First-principles data

HSE06 hybrid DFT run on hexagonal strontium sulfide in P63/mmc, No. 194 finished: unit-cell parameter a = 4.160 Å, c-axis lattice parameter = 7.348 Å, mass density = 3.608 g/cm3, mean NN distance = 3.024 Å, average bond length from Sr to its 6 closest atoms = 3.024 Å [observed: SrS (Fm-3m): density = 3.65 g/cm³]
r2SCAN meta-GGA run on tetragonal VCo2Ga3 intermetallic in P4/mmm, No. 123 finished: unit-cell parameter a = 2.789 Å, c-axis lattice parameter = 9.471 Å
r2SCAN meta-GGA run on orthorhombic indium niobate in Pnc2, No. 30, substitutional zinc on the indium site, on 1 of 4 sublattice sites finished: unit-cell parameter a = 5.189 Å, length of lattice vector b = 4.810 Å, c-axis lattice parameter = 5.724 Å, doped-site bond distance d_avg, averaged over the 6 nearest neighbours = 2.092 Å, ΔV_atom/V_atom = -2.092 %
r2SCAN meta-GGA run on orthorhombic Ge3Si2C3 in Fmm2, No. 42 finished: unit-cell parameter a = 6.696 Å, length of lattice vector b = 6.782 Å, c-axis lattice parameter = 9.425 Å, mass density = 4.813 g/cm3, mean NN distance = 1.993 Å, average bond length from Si to its 3 closest atoms = 1.948 Å
r²SCAN+rVV10 run on trigonal GeSb4Se4 in P-3m1, No. 164, substitutional silicon on the germanium site, on 1 of 4 sublattice sites finished: unit-cell parameter a = 4.072 Å, doped-site bond distance d_avg, averaged over the 6 nearest neighbours = 2.763 Å, ΔV_atom/V_atom = -0.085 %
r2SCAN meta-GGA run on monoclinic Zr2TiN2 (zirconium titanium nitride) in C2/m, No. 12 finished: unit-cell parameter a = 10.16 Å, length of lattice vector b = 4.683 Å, c-axis lattice parameter = 6.214 Å
DFT (PBEsol) run on Cs2Rh2NiS4 in Fmmm finished: unit-cell parameter a = 5.834 Å, length of lattice vector b = 10.23 Å, c-axis lattice parameter = 14.81 Å, mass density = 4.948 g/cm3, mean NN distance = 2.493 Å, closest atom–atom distance = 2.191 Å
DFT (PBEsol) run on tetragonal V3Mo2Ru intermetallic in P4/mmm, No. 123, substitutional manganese on the ruthenium site, on 1 of 4 sublattice sites finished: unit-cell parameter a = 3.004 Å, c-axis lattice parameter = 9.047 Å, doped-site bond distance d_avg, averaged over the 8 nearest neighbours = 2.568 Å, ΔV_atom/V_atom = -0.842 %
HSE06 hybrid DFT run on monoclinic Na2In2SiS6 in Cc, No. 9 finished: unit-cell parameter a = 12.05 Å, length of lattice vector b = 7.956 Å, c-axis lattice parameter = 12.36 Å
r2SCAN meta-GGA run on WMo4Si3 in I4/mcm finished: unit-cell parameter a = 9.624 Å, c-axis lattice parameter = 4.930 Å, mass density = 9.484 g/cm3, mean NN distance = 2.508 Å, closest atom–atom distance = 2.465 Å
HSE06 hybrid DFT run on Rb2ZrCl4Br2 in I4/m finished: unit-cell parameter a = 7.427 Å, c-axis lattice parameter = 10.85 Å, mass density = 3.127 g/cm3, mean NN distance = 2.726 Å, closest atom–atom distance = 2.459 Å
r2SCAN meta-GGA run on tetragonal SrTiO3 in I4/mcm, Bi substituting for Ti, 1 in 8 finished: unit-cell parameter a = 5.564 Å, c-axis lattice parameter = 7.978 Å, doped-site bond distance d_avg, averaged over the 6 nearest neighbours = 2.140 Å, ΔV_atom/V_atom = 3.628 %